Calculated properties

| Crystal | Space group | System | Theory | Remark | Energy of substitution [eV] |
|---|---|---|---|---|---|
| tetragonal NaMgSb | P4/nmm | Sn substituting for Sb (Sn$_\text{Sb}$), 1 in every 16 substituted | GGA-PBEsol | - | 1.30 |
| alpha-FeSi$_{2}$ | - | Ru substituting for Si (Ru$_\text{Si}$), 1 in every 16 substituted | r²SCAN | - | 1.00 |
| A15 Nb3Sn | Pm-3n | Sr substituting for Nb, 1 in 24 | HSE | - | 3.20 |
| orthorhombic AgCu$_{2}$PS$_{4}$ | Pmn2$_{1}$ | Au substituting for P (Au$_\text{P}$), 1 in every 4 substituted | TM | doubtful: it includes the strain energy of another functional's geometry | 2.92 |
| triclinic Ga$_{2}$AsSb | P1 | Sn substituting for Ga (Sn$_\text{Ga}$) (site 4 of 4), 1 in every 16 substituted | SOGGA | doubtful: it includes the strain energy of another functional's geometry | 0.90 |
| tetragonal Cs$_{2}$VF$_{4}$ | I4/mmm | O substituting for F (O$_\text{F}$) (next to 1 V), 1 in every 20 substituted | HSE | not the ground state; doubtful: it includes the strain energy of another functional's geometry | 1.79 |
| hexagonal Zr$_{5}$CoSb$_{3}$ | P6$_{3}$/mcm | Ir substituting for Co (Ir$_\text{Co}$), 1 in every 4 substituted | r²SCAN | - | -1.01 |
| triclinic In$_{4}$P$_{3}$Sb | P1 | Sn substituting for In (Sn$_\text{In}$) (site 1 of 8), 1 in every 16 substituted | DFT-LDA | doubtful: it includes the strain energy of another functional's geometry | 0.94 |